Calculated properties

formula & space group & case & method & remark & formation energy [eV] \\
\hline
MnLa6Ge2S14 & P3, #143 & neutral La monovacancy (V_La), 3d site (0.36, 0.23, 0.51), under La-rich conditions & r2SCAN meta-GGA & - & 8.03 \\
bixbyite In2O3 & Ia-3 & neutral O vacancy, O-rich & r2SCAN meta-GGA & - & 4.04 \\
LuRb2Si4O10F & P21/m, #11 & neutral F monovacancy (V_F), Wyckoff 2e, x = 0.32, y = 0.25, z = 0.75, fluorine-rich growth conditions & r2SCAN meta-GGA & - & 6.86 \\
MgRu2O6 & P42/mnm & neutral O vacancy, site 8j at 0.3 0.3 0.33, O-rich & r2SCAN meta-GGA & - & 2.96 \\
NiSc3Si3 & C2/m, #12 & neutral Ni monovacancy (V_Ni), Ni-rich limit & r2SCAN meta-GGA & - & 2.15 \\
LuLaO3 & Pnma, #62 & neutral O monovacancy (V_O), Wyckoff position 8d at (0.2, 0.56, 0.69), in the O-rich limit & r2SCAN meta-GGA & - & 6.89 \\
CaSiO3-walstromite & - & neutral O monovacancy (V_O), Wyckoff 2i, x = 0.25, y = 0.9, z = 0.61, oxygen-rich growth & r2SCAN meta-GGA & - & 5.84 \\
Cu2Ag2O3 & I41/amd, #141 & neutral Ag monovacancy (V_Ag), Ag-rich limit & r2SCAN meta-GGA & - & 0.56 \\
B31 NiSi & - & neutral Si monovacancy (V_Si), Si-rich limit & r2SCAN meta-GGA & - & 1.69 \\
IrTa & Pmma, #51 & neutral Ta monovacancy (V_Ta), Wyckoff 2e, x = 0.25, y = 0, z = 0.05, tantalum-rich growth conditions & r2SCAN meta-GGA & - & 2.38 \\
CuAl2-type Mo2B & - & neutral Mo monovacancy (V_Mo), Mo-rich limit & r2SCAN meta-GGA & Another defect let the crystal relax to a form that is 6 meV per atom lower, so the crystal may be unstable, though in a metal so small a gain may come from the sampling of k-points & 2.77 \\
Ni4GeSi3 & P21/m & neutral Ge vacancy, Ge-rich & r2SCAN meta-GGA & - & 1.36 \\